Computed values

Task: estimate the transition-state theory on HSE06-D3(BJ)//r²SCAN+rVV10 with a ωB97M-V cluster correction result for the etch step (*NH)2(*O)SiF + HF(g) → (*NH)2SiF2 + *OH (HF breaking the Si-O back bond; NH in place of two of the site's O neighbours) on single-silanol-terminated (101) surface of α-cristobalite SiO$_{2}$ with a hydroxyl density of 4.9 nm⁻² (supercell cross-section 1.63 nm²) (remark: r2SCAN+rVV10 missed its lab check on barriers).
Answer: log₁₀[r(1 Torr, 25 °C)/s⁻¹] for reaction from the gas phase (r per free site) -18.0, log₁₀[r(1 Torr, 250 °C)/s⁻¹] for reaction from the gas phase (r per free site) -9.4, log₁₀[r(1 Torr, 600 °C)/s⁻¹] for reaction from the gas phase (r per free site) -4.7, common logarithm of the rate coefficient in s⁻¹ for crossing the barrier from the adsorbed state at 25 °C -18.0, common logarithm of the rate coefficient in s⁻¹ for crossing the barrier from the adsorbed state at 250 °C -5.2 and common logarithm of the rate coefficient in s⁻¹ for crossing the barrier from the adsorbed state at 600 °C 1.6

Task: estimate the transition-state theory on r²SCAN+rVV10 result for the reaction SiH4(g) → SiH3* + H* (dissociative adsorption; SiH3 goes to the N atom and H to the Al atom) at two bonded surface atoms (bare Al and bare N) on bare AlN(10$\bar{1}$0) (periodic surface cell, 1.23 nm²) (remark: this method missed its lab check on barriers).
Answer: log10 of the gas-surface reaction rate in s⁻¹ per free site at a reactant gas pressure of 1 Torr and 1100 °C 4.2, log10 of the gas-surface reaction rate in s⁻¹ per free site at a reactant gas pressure of 1 Torr and 1350 °C 4.1, log10 of the gas-surface reaction rate in s⁻¹ per free site at a reactant gas pressure of 1 Torr and 1600 °C 4.0, log10 of the rate coefficient in s⁻¹ for crossing the barrier out of the adsorbed state at 1100 °C 11.7 and log10 of the rate coefficient in s⁻¹ for crossing the barrier out of the adsorbed state at 1350 °C 11.7

Task: estimate the transition-state theory on HSE06-D3(BJ)//r²SCAN+rVV10 result for the etch step (*N)3SiF + CHF3(g) → (*N)2SiF2 + *N(CHF2) (CHF3 breaking the Si-N back bond) on amorphous Si3N4 with 4.3 F and 4.3 NH per nm² (at the Si that starts bonded to F at 1.58, N at 1.73, N at 1.77 and N at 1.80 Å, whose 1.73 Å bond breaks, 1.16 nm² cell) (remark: r2SCAN+rVV10 missed its lab check on barriers; a lower path may exist; its edge-sharing tetrahedra may be unusually reactive; one patch of a glass that a learned potential made; one site of one small amorphous model; the surface is metastable, as it has a lower form).
Answer: log₁₀[r(1 Torr, 25 °C)/s⁻¹] for reaction from the gas phase (r per free site) -51.9, log₁₀[r(1 Torr, 250 °C)/s⁻¹] for reaction from the gas phase (r per free site) -28.7, log₁₀[r(1 Torr, 600 °C)/s⁻¹] for reaction from the gas phase (r per free site) -16.2, common logarithm of the rate coefficient in s⁻¹ for crossing the barrier from the adsorbed state at 25 °C -45.6, common logarithm of the rate coefficient in s⁻¹ for crossing the barrier from the adsorbed state at 250 °C -20.9 and common logarithm of the rate coefficient in s⁻¹ for crossing the barrier from the adsorbed state at 600 °C -7.7

Task: estimate the transition-state theory on ωB97M-V//r²SCAN+rVV10 result for the reaction PH3(g) → PH2* + H* (dissociative adsorption; PH2 goes to the Si atom and H to the C atom) at an atom of a step's edge and a top atom bonded to it (bare Si and bare C) on stepped 4H-SiC(000$\bar{1}$) surface with bilayer steps, H-terminated except at the reaction site (periodic surface cell, 2.62 nm²) (remark: r2SCAN+rVV10 missed its lab check on barriers).
Answer: log10 of the gas-surface reaction rate in s⁻¹ per free site at a reactant gas pressure of 1 Torr and 1100 °C 2.8, log10 of the gas-surface reaction rate in s⁻¹ per free site at a reactant gas pressure of 1 Torr and 1350 °C 2.9, log10 of the gas-surface reaction rate in s⁻¹ per free site at a reactant gas pressure of 1 Torr and 1600 °C 3.0, log10 of the rate coefficient in s⁻¹ for crossing the barrier out of the adsorbed state at 1100 °C 10.7, log10 of the rate coefficient in s⁻¹ for crossing the barrier out of the adsorbed state at 1350 °C 11.1 and log10 of the rate coefficient in s⁻¹ for crossing the barrier out of the adsorbed state at 1600 °C 11.4